silicon(IV) oxide, primary knock-on oxygen atom, low-quartz structure, struck atom bound to 2 Si, 0 K box of 180 atoms, launched with 14.3 eV of kinetic energy ca. 3° off the [0001] direction and 68° off a direct hit on a bonded atom, O lying 3.0 Å ahead at a lateral offset of 1.2 Å, one simulation by r2SCAN molecular dynamics → number of O lattice sites left unoccupied 1, number of Si lattice sites left unoccupied 0.00, residual misplaced atom count (interstitial, shifted or anti-site) 2, number of replacement atoms (excluding antisites) 0.00, final distance of the primary recoil atom from its original lattice site 3.0 angstrom